Computed values

[r²SCAN+rVV10] clean (111) surface of copper, reaction C3H7O* → C3H6O + H* at a full inhibitor layer of isopropanol (bound by iPrOH → C3H7O* + ½ H2; 3.4 per nm²), A = 1.48 nm² per cell: q_Bader of the reacting C atom at the transition state = 0.79 e, q_Bader of the reacting O atom at the transition state = -1.22 e, q_Bader of the reacting H atom at the transition state = -0.26 e
[r²SCAN+rVV10] clean (0001) surface of ruthenium, reaction Ru(tmm)(CO)3 → Ru(tmm)(CO)2* + CO* (Ru(tmm)(CO)3 = tricarbonyl(trimethylenemethane)ruthenium) at a full inhibitor layer of 1-octanethiol (bound by OctSH → C8H17S* + ½ H2; 5.7 per nm²), A = 1.57 nm² per cell (remark: an unconfirmed saddle; the inhibitors move aside, over an unknown barrier): q_Bader of the reacting C atom at the transition state = 0.77 e
[r²SCAN+rVV10] clean (110) surface of tungsten, reaction C4H7O* + H2O → C4H8O + OH* at a full inhibitor layer of butanoic acid (bound by nPrCOOH → C4H7O* + O* + ½ H2; 4.0 per nm²), A = 1.48 nm² per cell: q_Bader of the reacting C atom at the transition state = -0.32 e, q_Bader of the reacting H atom at the transition state = 0.51 e